First-principles data

crystal & symmetry & case & method & remark & result \\
\hline
Zr3ON & R-3 & (10-11) surface & r2SCAN meta-GGA & - & E$_{vac}$ − E$_{F}$ 2.81 eV \\
Y12Cu5Bi & Immm & - & r2SCAN meta-GGA & - & ρ 5.59 g/cm^3; formation energy with respect to competing phases 21 meV atom⁻¹; E$_{coh}$ 4.20 eV/atom; density of states at the Fermi level 0.79 per eV per atom \\
TiAg$_{20}$Au$_{15}$ & #25 & - & r2SCAN meta-GGA & the magnetic order is undecided & magnetization M 0.05 μB per atom \\
Ni$_{5}$Al$_{6}$ & #71 & - & r2SCAN meta-GGA & - & atomic volume 12.5 Å³ per atom \\
CrIn15Sb8P8 & C2 & - & r2SCAN+rVV10 & - & atomic volume 29.3 Å³ per atom \\
zircon-type YPO$_{4}$ & - & - & r2SCAN+rVV10 & - & magnetization M 0.00 μB per atom \\
Ag$_{2}$GeSeS$_{2}$ & #36 & - & r2SCAN+rVV10 & - & bulk modulus B 55 GPa \\
ScCuIn2 & I4/mmm & - & r2SCAN+rVV10 & - & magnetization M 0.00 μB per atom \\